Computed values

crystal; system; method; remark; result
V_N–F pair near the SiO₂/GaN(11̄00) heterointerface; 0.5 Å into the GaN from interface 1; HISS; "one site in one model; a metastable level in HSE06; the same calculation in HSE06 missed its lab check"; "defect transition level (+2/+1) above EV of GaN 2.31 eV; defect transition level (+1/0) above EV of GaN 1.96 eV"
Si dangling bond with N_3 back-bonding and an added O, near the Si₃N₄/GaN interface on the polar faces; 1.0 Å into the amorphous Si3N4 from interface 2, the N face, (000-1), of GaN against Si3N4; HISS; "one site in one model; a metastable level in HSE06; a lower structure may be missing; the passivant also bonds to other atoms; its rebonding leaves an atom further out short of a bond; the same calculation in HSE06 missed its lab check"; defect transition level (+1/0) above EV of GaN 3.42 eV
Ga-site vacancy with H added, near the interface of pseudomorphic Al₀.₂₅Ga₀.₇₅N on GaN(0001); 4.2 Å into the Al0.25Ga0.75N from interface 1, the Ga face, (0001), of GaN against Al0.25Ga0.75N; HISS; "one site in one model; the defect moves or rebonds away from this site; a broken-symmetry spin state; the same calculation in HSE06 missed its lab check"; defect transition level (+4/+1) above EV of GaN 0.72 eV
interstitial H near the interface of Al2SiO5 on GaN(0001); 5.1 Å into the GaN from interface 2, the N face, (000-1), of GaN against Al2SiO5, bonded to 1 N at charge +1, bonded to 3 Ga at charge -1; HSE; "one site in one model; one charge is only metastable; this method missed its lab check"; "defect transition level (+1/0) above EV of GaN 4.42 eV; energy from the +1/0 defect transition level up to the GaN CBM -1.21 eV; (+1/0) charge transition level above the VBM of amorphous Al₂SiO₅ 5.37 eV; trap level (+1/0) below EC of a-Al₂SiO₅ 0.35 eV"
substitutional N on the O site near the interface of Al₂O₃ on GaN(0001); 1.8 Å into the amorphous Al2O3 from interface 2, the N face, (000-1), of GaN against Al2O3, at a site bonded to 3 Al; TASK; "one site in one model; one charge is only metastable; the glass itself may hold the carrier; includes a wider rearrangement of the stack; the same calculation in HSE06 missed its lab check"; "defect transition level (+3/+2) above EV of GaN -0.96 eV; defect transition level (+2/+1) above EV of GaN -0.05 eV; defect transition level (+2/0) above EV of GaN -0.15 eV"
V_Ga near the interface of HfO₂ with the (0001) face of GaN; 0.9 Å into the GaN from interface 1, the Ga face, (0001), of GaN against HfO2, at a site bonded to 3 N + 1 O; HSE; "one site in one model; a metastable level; includes a wider rearrangement of the stack; this method missed its lab check"; "defect transition level (0/-1) above EV of GaN 1.47 eV; energy from the 0/-1 defect transition level up to the GaN CBM 1.74 eV; (0/-1) charge transition level above the VBM of amorphous HfO₂ 2.53 eV; trap level (0/-1) below EC of a-HfO₂ 3.03 eV"
an Al vacancy near the interface of pseudomorphic Al0.5Ga0.5N on GaN(0001); 3.5 Å into the Al0.5Ga0.5N from interface 2, the N face, (000-1), of GaN against Al0.5Ga0.5N, at a site bonded to 4 N; r²SCAN; "one site in one model; one charge is only metastable; a broken-symmetry spin state; the same calculation in HSE06 missed its lab check"; defect transition level (+1/0) above EV of GaN -0.12 eV